DFT results

Compound  Case  Method  Remark  Binding energy E_b of the ruthenium 3d5/2 level with respect to the Fermi energy after calibration to one experimental line [eV]  Ru 3d5/2 BE shift from the substrate signal [eV]
pristine Ru(0001)  surface Ru atom (bonded to 9 Ru, and to F of the adsorbate; level with the adsorbate-free surface's top heavy atom; one of 6 alike) beside reacted XeF2 (split into Xe (on Ru) and 2 × F (on Ru)), coverage 0.99 per nm²  RPBE ΔSCF on r2SCAN+rVV10 geometries  its lab check passed, but had no case like this; other products may be lower  279.71  -0.29